DFT results

Crystal, Symmetry, System, Theory, Remark, Result
MgCd7O8, P3m1, Cd on Mg's site, DD-RSH-CAM, further charges may be stable, transition level above valence band (+2/0) 0.04 eV; transition level below conduction band (+2/0) 2.17 eV
rhombohedral ordered Mg0.5Cd0.5O, R3m, Pm incorporated on the Cd sublattice, r2SCAN with HSE06 band edges, 4f levels left out, transition level above valence band (+1/0) 2.12 eV; transition level below conduction band (+1/0) 0.06 eV
LiGeBO4, I-4, interstitial H, HSE06, -, transition level above valence band (+1/-1) 4.80 eV; transition level below conduction band (+1/-1) 1.99 eV
trigonal Ag2BaS2, P-3m1, La incorporated on the Ba sublattice, HSE06, -, transition level above valence band (+1/0) 1.95 eV; transition level below conduction band (+1/0) 0.01 eV